crystal & system & functional & remark & result \\
\hline
non-crystalline SiO$_2$ with 4.1 surface OH groups per square nanometer & reaction [C2H3O2]* + HfCpCl3 → Cl* + [C2H3O2]Hf(C5H5)Cl2 (HfCpCl3 = trichloro(cyclopentadienyl)hafnium) at a full inhibitor layer of acetic acid (bound by AcOH + OH* → C2H3O2* + H2O; 3.4 per nm²), 1.45 nm² cell, gas at 10 Pa & transition-state theory on optB88-vdW//r2SCAN+rVV10 & not checked against measurements; an unconfirmed saddle; one patch of a glass that a learned potential made; the slab has a lower form; with estimated vibrations & Arrhenius activation energy at 250 °C, relative to the adsorbed state 1.09 eV; lg(k/s⁻¹) for the reaction starting from the adsorbed state, 250 °C 2.6; log10 of the back-reaction rate constant in s⁻¹ at 250 °C 3.8; log10 of the fraction of impinging molecules that react at 250 °C -7.3 \\
Ru (0001), bare & reaction [C4H10O3P]H* + MoCl5 → [C4H10O3P]MoCl4* + HCl at a full inhibitor layer of butylphosphonic acid (bound by BuPO3H2 → PC4H10O3* + ½ H2; 5.7 per nm²), 1.57 nm² cell, gas at 10 Pa & transition-state theory on r2SCAN+rVV10 & not checked against measurements; each molecule is taken to wait as the bound ion; from a constrained structure, not a true saddle; the adsorbed precursor is ionized, so this holds only at about one per cell; the reference layer relaxed to a lower form; with estimated vibrations & Arrhenius activation energy at 400 °C, relative to the adsorbed state 4.22 eV; log₁₀ of the Arrhenius prefactor for the surface reaction starting from the adsorbed state, in s⁻¹, at 400 °C 11.4; lg(k/s⁻¹) for the reaction starting from the adsorbed state, 400 °C -20.2 \\
amorphous Si3N4 with 4.3 NH2 and 4.3 NH per nm² & reaction N-H* + Hf(NMe2)4 → N-Hf(NMe2)3* + HNMe2 (Hf(NMe2)4 = tetrakis(dimethylamido)hafnium) at a full inhibitor layer of acetylacetone (enol) (bound by Hacac + NH2* → C5H7O2* + NH3; 3.4 per nm²), less one molecule per cell,, 1.16 nm² cell, gas at 10 Pa & transition-state theory on HSE06-D3(BJ)//r2SCAN+rVV10 & not checked against measurements; its edge-sharing tetrahedra may be unusually reactive; one patch of a glass that a learned potential made; the slab has a lower form; with estimated vibrations & Arrhenius activation energy at 250 °C, relative to the adsorbed state 2.27 eV; lg(k/s⁻¹) for the reaction starting from the adsorbed state, 250 °C -8.8; log10 of the back-reaction rate constant in s⁻¹ at 250 °C 9.4; log10 of the fraction of impinging molecules that react at 250 °C -24.0 \\
bare W(110) & reaction [C4H10O3P]H* + Hf(MeCp)2Me(OMe) → [C4H10O3P]Hf(MeCp)2(OMe)* + CH4 (Hf(MeCp)2Me(OMe) = methoxo(methyl)bis(methylcyclopentadienyl)hafnium) at a full inhibitor layer of butylphosphonic acid (bound by BuPO3H2 → PC4H10O3* + ½ H2; 5.4 per nm²), less one molecule per cell,, 1.48 nm² cell, gas at 10 Pa & transition-state theory on optB88-vdW//r2SCAN+rVV10 & not checked against measurements; the reference layer relaxed to a lower form; with estimated vibrations & Arrhenius activation energy at 250 °C, relative to the adsorbed state 1.32 eV; lg(k/s⁻¹) for the reaction starting from the adsorbed state, 250 °C -3.0; log10 of the fraction of impinging molecules that react at 250 °C -14.5 \\
non-crystalline Al$_2$O$_3$ with 7.2 surface OH groups per square nanometer & reaction O-H* + MoO2Cl2 → O-MoO2Cl* + HCl at a full inhibitor layer of iodoethane (bound by EtI + H* → C2H5* + HI; 4.5 per nm²), less one molecule per cell,, 1.11 nm² cell, gas at 10 Pa & transition-state theory on HSE06-D3(BJ)//r2SCAN+rVV10 & not checked against measurements; one patch of a glass that a learned potential made; the slab has a lower form; with estimated vibrations & Arrhenius activation energy at 400 °C, relative to the adsorbed state 0.78 eV; lg(k/s⁻¹) for the reaction starting from the adsorbed state, 400 °C 7.2; log10 of the back-reaction rate constant in s⁻¹ at 400 °C 9.1; log10 of the fraction of impinging molecules that react at 400 °C -1.7 \\